DFT results

MGGAC run on ZrPtCuAl (space group F-43m, cubic) finished: N(E) within ~0.2 eV of E_F = 0.329 states/eV per atom, average Fermi velocity = 3.822 10⁵ m/s
optB88-vdW run on hexagonal La2O3, Si substituting for O (6-fold site), 11.1% Si finished: total spin magnetic moment of the cell = 2 μB, max. atomic spin moment m_s = 1.234 μB